Task: estimate the DFT (r2SCAN) result for Mg3 N1 P1 (space group R-3c).
Answer: CBM effective mass 0.36 m₀

Task: estimate the DFT (r2SCAN) result for Ag2 Pa1 S6 Sc2 (space group C2/m).
Answer: CBM effective mass 3.40 m₀

Q: What does DFT (r2SCAN) give for Sr2Ca(BO3)2 (space group C2/m)?
A: The CBM effective mass is 0.62 m₀.

Q: What does r2SCAN+U+rVV10 give for FeC6O4Cl2·3H2O (space group C2/c)?
A: The CBM effective mass is 7.20 m₀.